Calculated properties

formula; case; functional; remark; result
amorphous In2O3; "O atom (of a hydroxyl; neighbours In at 2.18 Å (which has 5 O), In at 2.19 Å (5 O), In at 2.29 Å (7 O); H at 1.001 Å; 1.0 Å from the defect) at interstitial H (charge +1; as a hydroxyl; nearest metals In at 2.5 Å, In at 2.5 Å, In at 2.7 Å, In at 2.8 Å and In at 2.9 Å)"; r2SCAN ΔSCF; "a learned potential made the glass; without the cell's charged background, about 0.2 eV higher per unit of positive charge"; O 1s BE shift vs. mean O BE of the defect-free film 1.43 eV
hydroxylated alpha-phase Al2O3 (0001) with 15.3 × 10¹⁴ bridging OH groups per cm²; "O atom (in C2H6AlO3; bonded to C and O; accepting an H bond from O) of the adsorbed product of the step O-AlMe2* + O3 → O-AlMe(OOOMe)* (earlier: AlMe3 monomer binds at O-H and loses Me as CH4), coverage 0.73 per nm²"; HSE06 ΔSCF on r2SCAN+rVV10 geometries; "not checked against measurements; the product may have lower forms; less sure, as electrons probably drifted into a level that the hole pulls down"; O 1s binding energy shift relative to O bonded to O in gas-phase O3 -4.09 eV
low-density a-InGaZnO4 (ρ = 4.75 g/cm³); "O atom (neighbours Ga at 1.88 Å (which has 4 O), Ga at 1.91 Å (4 O), In at 2.29 Å (5 O); 2.28 Å from the defect) at an O vacancy (charge +2; the missing O was bonded to 2 In and 1 Ga; nearest metals In at 1.9 Å, In at 2.5 Å, Ga at 2.7 Å, Ga at 3.4 Å and In at 3.8 Å)"; HSE06 ΔSCF on r2SCAN geometries; "not checked against measurements; a learned potential made the glass; without the cell's charged background, about 0.2 eV higher per unit of positive charge"; O 1s BE shift vs. mean O BE of the defect-free film 0.65 eV
amorphous In-Ga mixed oxide with a molar In-to-Ga ratio of 2:1; "O atom (neighbours Ga at 1.89 Å (which has 4 O), In at 2.07 Å (4 O), In at 2.13 Å (5 O); 2.08 Å from the defect) at an O vacancy holding one H (charge +1; as H on metal; the missing O was bonded to 3 In and 1 Ga; nearest metals In at 2.1 Å, Ga at 2.1 Å, In at 2.4 Å, In at 2.6 Å and In at 3.3 Å)"; HSE06 ΔSCF on r2SCAN geometries; "not checked against measurements; a learned potential made the glass; without the cell's charged background, about 0.2 eV higher per unit of positive charge"; O 1s BE shift vs. mean O BE of the defect-free film 0.41 eV
Hf0.5Zr0.5O2/SiO2 (IL)/Si(001); "O atom (bonded to 1 Si at 1.60 Å and 2 Hf at 2.21 to 2.35 Å; 0.2 Å into the amorphous Hf0.5Zr0.5O2 from the SiO2/Hf0.5Zr0.5O2 interface nearest the channel's upper face) in a stack"; HSE06 ΔSCF; "atoms' shifts narrowly missed their lab check; one small model of the interface; includes this model's interface dipole"; O 1s photoelectron peak shift in binding energy, zeroed at the mean line within the amorphous SiO2 film on the channel's upper side -0.88 eV
amorphous multicomponent oxide with In, Ga and Zn cations in a mole ratio of 3:2:1; "O atom (neighbours Zn at 1.99 Å (which has 4 O), In at 2.16 Å (5 O), In at 2.17 Å (6 O), In at 2.46 Å (3 O); 2.4 Å from the defect) at an O vacancy (charge 0; the missing O was bonded to 3 In and 1 Ga; nearest metals In at 1.4 Å, Ga at 2.1 Å, In at 2.3 Å, In at 2.6 Å and Zn at 3.3 Å)"; LAK ΔSCF on r2SCAN geometries; "not checked against measurements; a learned potential made the glass; it may ionize in a larger cell"; O 1s BE shift vs. mean O BE of the defect-free film 0.05 eV
Si(111), with one H on each top Si atom; "O atom (in Cl2HMoO2; bonded to Mo, and to 2 Si of the surface) of reacted MoO2Cl2 (split into Cl2MoO (on H and Si) and O (on Si)), coverage 0.87 per nm²"; PBEsol ΔSCF on r2SCAN+rVV10 geometries; "not checked against measurements; other products may be lower"; ΔEB(O 1s) relative to Mo-bonded O in MoO2Cl2 gas -1.85 eV
α-cristobalite SiO2(101) slab with single (Q3) silanols at a coverage of 4.9 nm⁻²; "O atom (in C6H20HfN3O3Sn; bonded to Sn and Hf; accepting an H bond from O) of the adsorbed product of the step Hf-O-H* + Sn(NMe2)4 → Hf-O-Sn(NMe2)3* + HNMe2 (earlier: HfCl4 binds at O-H and loses Cl as HCl, then H2O replaces the grafted group's Cl with OH, releasing HCl (three times)), coverage 0.61 per nm²"; PBEsol ΔSCF on r2SCAN+rVV10 geometries; "not checked against measurements; the product may have lower forms"; O 1s chemical shift referenced to the oxygen atom bonded to 2 H in the free H2O molecule -3.98 eV
O-covered Mo(110) (0.50 ML, threefold sites, 2×1); O atom (bonded to C, and to 2 Mo of the surface) of intact adsorbed RuCpEt(CO)2, coverage 0.89 per nm²; r2SCAN ΔSCF on r2SCAN+rVV10 geometries; not checked against measurements; "core-level O 1s binding-energy shift (relative to O bonded to C in gaseous RuCpEt(CO)2, after adding the adsorbate-free surface's work function) -2.05 eV; initial-state part of the O 1s shift (relative to O bonded to C in gaseous RuCpEt(CO)2, after adding the adsorbate-free surface's work function) 0.91 eV; final-state (screening) part of the O 1s shift (relative to O bonded to C in gaseous RuCpEt(CO)2, after adding the adsorbate-free surface's work function) -2.96 eV"
monoclinic HfO2(010) sandwiched between W(110) electrodes with 5.6 additional O atoms/nm²; "O atom (bonded to 2 Hf at 1.99 Å with an angle of 109°; 2.0 Å from the defect's centre; 1.8 Å into the monoclinic HfO2(010) from the electrode's outer plane) at a W vacancy (in the electrode's outer plane) in a stack"; PBEsol ΔSCF on r2SCAN geometries; "atoms' shifts narrowly missed their lab check; one small model of the interface"; "O 1s chemical shift relative to the same atom in the absence of the defect -0.67 eV; initial-state term of ΔEB(O 1s) relative to the same atom in the defect-free model -0.80 eV; screening part of the defect-induced O 1s core-level shift (same atom, with vs. without the defect) 0.13 eV"
Al2O3 on GaN(0001); "O atom (bonded to 3 Al at 1.81 to 1.94 Å; 2.1 Å from the defect's centre; 4.7 Å into the amorphous Al2O3 from the interface at the Ga face (0001) of GaN) at an O vacancy (charge 0; 4.8 Å into the amorphous Al2O3 from the interface at the Ga face (0001) of GaN) in a stack"; PBEsol ΔSCF on HSE06 geometries; "atoms' shifts narrowly missed their lab check; one small model of the interface; the glass has partly ordered"; "O 1s chemical shift relative to the same atom in the absence of the defect 0.85 eV; initial-state term of ΔEB(O 1s) relative to the same atom in the defect-free model 1.05 eV; screening part of the defect-induced O 1s core-level shift (same atom, with vs. without the defect) -0.20 eV"
bare monoclinic HfO2(-111); "O atom (bonded to H and C, and to Hf of the surface; donating an H bond to O) of intact adsorbed iPrOH, coverage 0.76 per nm²"; r2SCAN ΔSCF on r2SCAN+rVV10 geometries; not checked against measurements; "core-level O 1s binding-energy shift (relative to O bonded to H and C in gaseous iPrOH) -0.80 eV; initial-state part of the O 1s shift (relative to O bonded to H and C in gaseous iPrOH) 1.31 eV; final-state (screening) part of the O 1s shift (relative to O bonded to H and C in gaseous iPrOH) -2.11 eV"
SiO2/Si0.75Ge0.25(001) strained to Si; "O atom (bonded to 2 Si at 1.60 to 1.61 Å with an angle of 146°; 3.8 Å from the defect's centre; 5.6 Å into the amorphous SiO2 from the interface) at interstitial H (charge -1; 4.3 Å into the amorphous SiO2 from the interface) in a stack"; PBEsol ΔSCF on HSE06 geometries; "atoms' shifts narrowly missed their lab check; one small model of the interface; the alloy is an ordered stand-in"; "core-level shift (CLS) of O 1s from its mean binding energy inside the pristine (defect-free) amorphous SiO2 -0.48 eV; initial-state contribution to the O 1s core-level shift relative to the mean line position inside defect-free amorphous SiO2 -0.56 eV; core-hole relaxation contribution to the O 1s chemical shift vs. the defect-free a-SiO2 interior average 0.08 eV"
amorphous SiO2 on the (-201) surface of β-Ga2O3; "O atom (bonded to 1 Si at 1.60 Å and 1 Ga at 1.82 Å with an angle of 142°; 1.5 Å into the amorphous SiO2 from the interface) in a stack"; PBEsol ΔSCF on HSE06 geometries; "atoms' shifts narrowly missed their lab check; one small model of the interface; includes this model's interface dipole"; "O 1s core-level shift (CLS) referenced to the mean binding energy within the β-phase Ga2O3 -0.04 eV; initial-state part of the O 1s shift (relative to the mean line inside the β-Ga2O3) -0.89 eV; final-state (screening) part of the O 1s shift (relative to the mean line inside the β-Ga2O3) 0.85 eV"
amorphous ZrO2 on amorphous Al2O3; "O atom (bonded to 2 Al at 1.79 to 1.86 Å and 1 Zr at 2.06 Å; 2.9 Å from the defect's centre; 1.0 Å into the amorphous Al2O3 from the interface) at interstitial H (charge +1; at the interface) in a stack"; HSE06 ΔSCF; "atoms' shifts narrowly missed their lab check; one small model of the interface; includes this model's interface dipole"; core-level shift (CLS) of O 1s from its mean binding energy inside the pristine (defect-free) amorphous ZrO2 1.07 eV
amorphous Ga-Zn mixed oxide with a molar Ga-to-Zn ratio of 1:1; "O atom (neighbours Ga at 1.82 Å (which has 4 O), Zn at 1.97 Å (3 O), Zn at 1.98 Å (4 O); 2.76 Å from the defect) at interstitial H (charge -1; as H on metal; nearest metals Zn at 1.7 Å, Zn at 1.9 Å, Ga at 2.4 Å, Ga at 3.2 Å and Zn at 3.3 Å)"; HSE06 ΔSCF on r2SCAN geometries; "not checked against measurements; a learned potential made the glass; usually not the lowest form at this charge; without the cell's charged background, about 0.2 eV higher per unit of positive charge"; O 1s BE shift vs. mean O BE of the defect-free film -0.60 eV